DFT results

MgLi2SiS4 in No. 121 by PET-OMat-S (machine-learned potential) → energy of formation -1.17 eV per atom
BAl3P2As2 in Cmm2 by PBEsol → energy of formation -0.28 eV per atom
MgPdBN in No. 129 by PBEsol → energy of formation -0.63 eV per atom
C16H10ZnN4O2 in No. 2 by LDA (remark: doubtful: it includes the strain energy of another functional's geometry) → energy of formation -0.12 eV per atom
ordered Ge0.8Sn0.2S0.2Te0.8 in No. 166 by r2SCAN → energy of formation -0.05 eV per atom
CeMnFeGe2 in No. 119 by LDA (remark: doubtful: it includes the strain energy of another functional's geometry) → energy of formation -0.44 eV per atom
Nb2Cu3 in No. 129 by MS-PBEl (remark: doubtful: it includes the strain energy of another functional's geometry) → energy of formation 0.05 eV per atom
FeVP2O8F2 in No. 2 by WC → energy of formation -2.21 eV per atom